Sr<sub>6</sub>S<sub>5</sub>Se [C2/m] by DFT (r2SCAN) → formation energy -2.47 eV atom⁻¹
Bi<sub>2</sub>In<sub>2</sub>Ba<sub>2</sub>P [C2/m] by DFT-PBEsol → formation energy -0.61 eV atom⁻¹
ordered Hg<sub>0.5</sub>Zn<sub>0.5</sub>Se [I-42d] by DFT (LDA) (remark: doubtful: it includes the strain energy of another functional's geometry) → formation energy -0.43 eV atom⁻¹
ZnBaSeS [P2/m] by MACE-MPA-0 (machine-learned potential) → formation energy -1.32 eV atom⁻¹